DFT results

* a-Si₃N₄ surface bearing 4.3 NH₂ groups and 4.3 NH groups per nm², reaction Ru(dmbd)(CO)3 → Ru(dmbd)(CO)2* + CO (Ru(dmbd)(CO)3 = tricarbonyl(2,3-dimethylbutadiene)ruthenium) at a full inhibitor layer of acetic acid (bound by AcOH + NH2* → C2H3O2* + NH3; 4.3 per nm²), less one molecule per cell,, 1.16 nm² cell, gas at 10 Pa: transition-state theory on ωB97M-V//r²SCAN+rVV10 (remark: not checked against measurements; an unconfirmed saddle; its edge-sharing tetrahedra may be unusually reactive; one patch of a glass that a learned potential made; the slab has a lower form; with estimated vibrations) Arrhenius activation energy for reaction from the adsorbed state (250 °C) 1.85 eV, base-10 logarithm of the unimolecular rate constant from the adsorbed state in s⁻¹ at 250 °C -3.7, log10 of the backward rate constant (s⁻¹) at 250 °C 3.7, log10 of the reaction probability per surface collision at 250 °C -15.3
* α-cristobalite SiO₂(101) slab terminated with NH₂ at 4.9 groups/nm², reaction NH2* + BuSH → SBu* + NH3 (BuSH = butanethiol), 1.63 nm² cell, gas at 10 Pa: transition-state theory on HSE06-D3(BJ)//r²SCAN+rVV10 (remark: r2SCAN+rVV10 missed its lab check on sticking probabilities; a higher saddle may lie on the way; the slab has a lower form; the surface is metastable, as it has a lower form) Arrhenius activation energy for reaction from the adsorbed state (250 °C) 1.01 eV, base-10 logarithm of the unimolecular rate constant from the adsorbed state in s⁻¹ at 250 °C 1.0, log10 of the backward rate constant (s⁻¹) at 250 °C 10.8, log10 of the reaction probability per surface collision at 250 °C -10.2
* aqueous conversion of [Zr(C2H2O3)(OH)2(H2O)3] (pentagonal bipyramidal, singlet, ligand bound by 1 alcohol O and 1 carboxyl O) to [Zr(C2H3O3)(OH)3(H2O)] (octahedral, singlet, ligand bound by 1 alcohol OH and 1 carboxyl O, protonated at coordinated alcohol O), balanced by liquid water; ligand, in any protonation state: glycolate: ωB97M-V/SMD//B3LYP-D4 with 12 explicit outer waters and a learned potential's vibrations (remark: not checked against measurements; unsure by about 10 kJ/mol) ΔG°(25 °C) 28.0 kJ mol⁻¹
* baddeleyite (ZrO₂), Ge on the Zr site (Ge_Zr), net spin 0 μB at charge 0 and 1 μB at charge -1: hybrid DFT (HSE06) (remark: one charge is never the lowest (negative U); from an extrapolated curve; such barriers missed their lab check, and real ones can be far lower) classical electron-capture energy barrier from the crossing of the configuration-coordinate curves, initial charge 0 0.04 eV, Marcus-theory energy barrier to electron capture, initial charge 0 0.04 eV
* LaAlO₃ in non-crystalline form, reaction La-O + H2O → La-OH + H-O of one molecule with one La-O bond, at one 2.5 Å bond picked as typical, with the attacked La bonded to 8 O, and the leaving O to 1 Al and 3 La at angles of 92°, 98° and 104° to the bond: PBE0-D3(BJ) on r²SCAN+rVV10 geometries (remark: the same calculation in r2SCAN+rVV10 missed its lab check on reaction energies; a learned potential made the glass; other bonds change too; the search is unsure in glasses with a metal; the attacked bond doesn't fully break) reaction energy ΔE referenced to the isolated molecule and the bare glass, negative if favorable -0.25 eV
* Si impurity at the coincidence-matched Ir(111)/bilayer-graphene heterointerface, substituting on the most open Ir site, one solute atom per 0.83 nm², matched at 13:16 surface cells, rotated by 13.9°, graphene strained by -0.5% and -0.5%: r²SCAN+rVV10 (remark: not checked against measurements; an idealized interface, with no sites tried inside the graphene) segregation energy relative to a substitutional site in bulk Ir (negative = favorable segregation) -0.88 eV
* cobalt adatom on free-standing monolayer hexagonal BN: hybrid DFT (HSE06) (remark: not checked against measurements) binding energy of the free neutral atom to the sheet (positive if bound) -0.03 eV
* am-In₂O₃, In atom (bonded to 6 O at 2.12 to 2.28 Å), defect-free, quenched sample 4: LAK on r²SCAN geometries (remark: such values missed their lab check, which had only other elements; a learned potential made the glass) ¹¹⁵In quadrupolar coupling constant C_Q -141 MHz